Simulation summary

PBEsol gives Na₄NiO₄ [C2/m] a calculated Eg of 0.0 eV.

PBEsol predicts that HfV₄Mo [Cmmm] (cell parameters taken from TiV₄Mo) has a calculated Eg of 0.0 eV.

PBEsol gives Co₅Si [Cmmm] (AFM, alternating (100) planes) a calculated Eg of 0.0 eV.

r2SCAN+D4 gives C₁₈H₄F₄N₄Se₄ [P1̄] (cell parameters taken from C₁₈H₄F₄N₄S₄) a calculated Eg of 1.2 eV.

LDA predicts that ScCr₂Ge₂ [I4/mmm] has a calculated Eg of 0.0 eV.

HSE12s predicts that Al8P3Sb5 [P3m1] has a calculated Eg of 0.6 eV.

r2SCAN+D3(BJ) predicts that C₂₈H₁₄O₆ [P2₁/c] has a calculated Eg of 0.6 eV.

TPSSh predicts that MgTa₂S₄ [Imm2] (at 12 GPa) has a calculated Eg of 0.6 eV.

HSE06 predicts that MgC2 [P42/mnm] (+1.5% biaxial strain in the (110) plane) has a calculated Eg of 3.9 eV.

HSE06+D3 gives InSeCl [Pmmn] (on the lattice of ScSeCl) a calculated Eg of 1.6 eV.

DD-r2SCANH gives wurtzite CdS [P6₃mc] (uniaxially strained by +1% along [11̄00]) a calculated Eg of 2.5 eV. In experiments on unstrained CdS (hexagonal, P63mc), the band gap is 2.42 eV.

HSE06 gives Mg₄CuPdGe₂ [P6̄m2] (uniaxially strained by +2% along [11̄00]) a calculated Eg of 0.0 eV.

LDA predicts that WGeO₄ [P4/mmm] (at 6 GPa) has a calculated Eg of 0.0 eV.

HSE06 predicts that BaCu₂SiSe₄ [I222] (uniaxially strained by +1.6% along [100]) has a calculated Eg of 1.7 eV. Measurements on unstrained BaCu2SiSe4 (trigonal) find a band gap of 2.62 eV (single crystal).

HSEsol gives Mg2AlTaO6 [R3] a calculated Eg of 5.9 eV.

SOGGA11 predicts that VGeO₄ [Pmmm] has a calculated Eg of 0.0 eV.

MS-B86bl gives Mn₂Ir₂Co₂GaSi [P4̄m2] a calculated Eg of 0.0 eV.

GW (G0W0 from r2SCAN) predicts that C₄H₁₀F₄GeS₂ [P2₁/c] has a calculated Eg of 7.8 eV.

BEEF-vdW predicts that Zr₂GeC MAX phase has a calculated Eg of 0.0 eV.

r²SCAN predicts that TiRuCu [Cmcm] has a calculated Eg of 0.0 eV.

r²SCAN predicts that Ta₄Ir₅P₅ [I4̄] (at 4 GPa) has a calculated Eg of 1.2 eV.

B1WC predicts that GeSb6S10 [R-3m] (at 1 GPa) has a calculated Eg of 0.8 eV.

HSE06+D3(BJ) predicts that V₂MoTe₆ [C2/m] (uniaxially strained by +1.5% along [100]) has a calculated Eg of 0.0 eV.

HSE06 gives Ca₂RhZnO₆ [C2/m] (at 2.5 GPa) a calculated Eg of 0.8 eV.

HSE06 gives NiCu3Al8 [C222] (at 12 GPa) a calculated Eg of 0.0 eV.

r²SCAN predicts that alpha-BeO (uniaxially strained by -3.6% along [11̄00]) has a calculated Eg of 8.6 eV. In the lab, unstrained BeO (wurtzite, P63mc) shows a band gap of 10.5 eV (approximate value).

HSE06+D3(BJ) gives SrBi₂O₄ [C2/m] a calculated Eg of 3.7 eV.

BEEF-vdW gives FeIr₂ [P3̄m1] (ferromagnetic alignment) a calculated Eg of 0.0 eV.

HSE06 gives ordered In₀.₅Ga₁.₅Al₂NSb₃ [Cm] a calculated Eg of 0.3 eV.

optB88-vdW predicts that C6H12N2PdS4 [P-1] (-3% biaxial strain in the (100) plane) has a calculated Eg of 2.1 eV.

PBEsol predicts that In₂Al₂B₃N₇ [Imm2] has a calculated Eg of 1.5 eV.

HSE06 predicts that ordered Mg₄Ag₃Al₀.₅In₀.₅ [I4/mmm] has a calculated Eg of 0.0 eV.